Task: estimate the RPBE result for the (112) surface of Sr10GaGe5 in I422.
Answer: adsorption energy of C by RPBE 2.88 eV

Task: estimate the r2SCAN meta-GGA result for LaCu6Ti8O24 in Pm-3 (remark: the magnetic order is undecided).
Answer: largest atomic moment 0.64 μB, magnetisation 0.03 T, size of the spin polarisation at Fermi level 100 % and lead of parallel spins over the best other order -2 meV per magnetic atom

Task: estimate the r²SCANh result for Sr2YTaO6 in Fm-3m.
Answer: energy of formation -3.4 eV per atom

Task: estimate the r²SCAN+rVV10 result for the (110) CdZnTe2 surface in Pna21.
Answer: surface energy 0.4 J/m²

Q: What does r2SCAN meta-GGA give for AlP in P2/m?
A: The net moment is 0.0 μB per atom.

Task: estimate the r2SCAN meta-GGA result for the (110) L21 Co2FeAl surface.
Answer: work function 4.8 eV

Q: What does r²SCAN+U give for Ca8Ni15SiO24(O2)8 in Pm (remark: the magnetic order is undecided)?
A: The net moment is 0.0 μB per atom.

Q: What does r2SCAN meta-GGA give for HfPd6SnH in P4mm (without spin polarization)?
A: The energy of formation is -0.6 eV per atom.

Task: estimate the r²SCAN+rVV10 result for the (102) CdBeTe2 surface in I-42d.
Answer: ionization potential 5.5 eV

Task: estimate the r2SCAN meta-GGA result for BaBeGeO4 in P31c.
Answer: density 4.85 g/cm³, energy above competing phases 0 meV/atom and cohesive energy 5.62 eV/atom

Task: estimate the r2SCAN meta-GGA result for FeNi6Si in Fm-3m.
Answer: energy of formation -0.3 eV per atom

Task: estimate the r2SCAN meta-GGA result for the (010) Cu6IrO8 surface in Immm.
Answer: surface energy 1.1 J/m²

Task: estimate the r²SCAN+rVV10 result for NaAl2SnP3 in R3m.
Answer: volume 23 Å³ per atom

Q: What does HSE06 hybrid DFT give for Sc2O2S in P63/mmc?
A: The energy of formation is -3.2 eV per atom.
In experiments on Sc2O2S (P63/mmc), the formation enthalpy is -1828 kJ/mol (hexagonal, 298 K).

Q: What does r²SCAN, initial state alone give for Ca2PdAu in Fm-3m (element: Pd)?
A: The mean initial-state estimate of the Pd 3d5/2 binding energy is 335.25 eV and the range of the initial-state estimates of Pd 3d5/2 over the sites is 0.00 eV.

Task: estimate the a learned potential, on a structure that the potential relaxed and DFT didn't result for Li7PtO16 in C2/m.
Answer: volume by a learned potential, on a structure that it relaxed and DFT didn't 9.00 Å³ per atom, formation energy by a learned potential, on a structure that it relaxed and DFT didn't -0.916 eV per atom and energy above rivals by a learned potential, on a structure that it relaxed and DFT didn't 172 meV per atom

Q: What does r²SCAN+rVV10 give for the (210) surface of HgB4As4S in I-4?
A: The surface energy is 0.6 J/m².

Q: What does GW (G0W0 from r²SCAN) give for K4CdAs2 in R-3m (start: r²SCAN)?
A: The calculated band gap is 1.8 eV.

Task: estimate the r²SCAN+rVV10 result for interstitial Ag in NaScTi2Se2S4 in C2/m (remark: may include the filling of a band).
Answer: binding energy of one added Ag atom -0.35 eV

Task: estimate the r2SCAN meta-GGA result for Li2CaMgAl2N4 in P-1.
Answer: electronic permittivity by r2SCAN 4.65

Q: What does r2SCAN meta-GGA give for Cs2SnF4 in Pmmn?
A: The net moment is 0.0 μB per atom.

Q: What does r²SCAN+U+rVV10 give for Co4(TeO6)(TeO3)2 in P-1?
A: The exfoliation energy is 19.5 meV/Å².

Task: estimate the r2SCAN meta-GGA result for TaMoC2 in P4/mmm.
Answer: energy of formation -0.3 eV per atom

Q: What does r2SCAN meta-GGA give for YAgO2 in I41/amd?
A: The net moment is 0.0 μB per atom.

Q: What does r2SCAN meta-GGA give for Bi6IrO12 in R-3?
A: The density is 9.44 g/cm³, the energy above competing phases is 17 meV/atom and the cohesive energy is 4.07 eV/atom.

Task: estimate the r2SCAN meta-GGA result for the (101) chalcopyrite BeGeP2 surface.
Answer: surface energy 1.2 J/m²

Q: What does DFT (PBEsol) give for the neutral N vacancy in Hf7Nb2N9 in Fm-3m (in the nitrogen-rich limit)?
A: The defect formation energy is 0.8 eV.

Q: What does r2SCAN meta-GGA give for AlGe14As in R3m?
A: The net moment is 0.0 μB per atom.

Q: What does r2SCAN meta-GGA give for Ti3N4 in Cmmm?
A: The density is 4.52 g/cm³, the cohesive energy is 6.25 eV/atom and the states at Fermi level is 0.176 per eV per atom.

Q: What does r2SCAN meta-GGA give for Cd14AuScZr2Ti14O48 in R3?
A: The density is 5.96 g/cm³ and the cohesive energy is 5.54 eV/atom.

Q: What does r2SCAN meta-GGA give for the (111) surface of Ti3Cu4Sn4 in P-42m (remark: may be polar)?
A: The surface energy is 1.4 J/m².

Q: What does r2SCAN meta-GGA give for Na2MgSiSe4 in C2?
A: The density is 3.34 g/cm³, the energy above competing phases is 24 meV/atom and the cohesive energy is 3.44 eV/atom.